Calculated properties

[LAK on r²SCAN geometries] a-InGaZnO (In:Ga:Zn = 2:3:1), Zn atom (bonded to 4 O; to 5 O without the defect; 2.75 Å from the defect) at interstitial H (charge +1; as a hydroxyl; nearest metals Ga at 2.5 Å, Ga at 2.6 Å, Ga at 2.6 Å, Zn at 2.7 Å and In at 2.8 Å) (remark: such values missed their lab check; a learned potential made the glass): quadrupole coupling C_Q of ⁶⁷Zn = 21.4 MHz
[HSE06 on r²SCAN geometries] amorphous Ga-Zn oxide (Ga:Zn = 2:1), Zn atom (bonded to 4 O; 3.57 Å from the defect) at interstitial H (charge +1; as a hydroxyl; nearest metals Ga at 2.4 Å, Zn at 2.4 Å, Ga at 2.6 Å, Ga at 3.1 Å and Ga at 3.3 Å) (remark: such values missed their lab check; a learned potential made the glass): quadrupole coupling C_Q of ⁶⁷Zn = -29.4 MHz
[HSE06 on r²SCAN geometries] a-InZnO (In:Zn = 2:1), Zn atom (bonded to 4 O and 1 H; to 4 O without the defect; 1.84 Å from the defect) at an O vacancy holding one H (charge -1; as H on metal; the missing O was bonded to 3 In and 1 Zn; nearest metals In at 1.9 Å, In at 2.1 Å, In at 2.6 Å, Zn at 2.7 Å and In at 2.9 Å) (remark: such values missed their lab check; a learned potential made the glass; it may ionize in a larger cell; metals trap two of the electrons, and in HSE06 such forms are almost never as stable as charge +1): quadrupole coupling C_Q of ⁶⁷Zn = 35.8 MHz
[r²SCAN with semicore states] a-GaZnO (Ga:Zn = 1:5), Zn atom (bonded to 4 O at 1.95 to 2.00 Å), pristine, quenched model 6 (remark: such values missed their lab check; a learned potential made the glass): quadrupole coupling C_Q of ⁶⁷Zn = 16.8 MHz